DFT results

Compound & Space group & Case & observed & Method & Result \\
\hline
Pb₇Se₂Te₅ & P1̄ & Sn_Pb (site 1 of 4), 1-in-14 replacement & - & HLE16 & theoretical largest gap near EF 1.320 eV; theoretical highest occupied to lowest unoccupied eigenvalue gap 1.320 eV \\
stannite-type Cu₂ZnSnSe₄ & - & - & Cu2ZnSnSe4 (I-4): band gap 1.0 eV (direct) & HSE06 & theoretical largest gap near EF 0.617 eV; theoretical highest occupied to lowest unoccupied eigenvalue gap 0.617 eV \\
TaRuRhNi & Pmmm & Pt_Ru, 1-in-8 replacement & - & MACE-MPA-0 (machine-learned potential) & substitutional energy -0.95 eV \\
GaAl₃P₂As₂ & Cmm2 & P_As×, 32-atom cell, μi = μi(pure element) & - & r²SCAN+rVV10 & defect formation enthalpy ΔHf -0.23 eV \\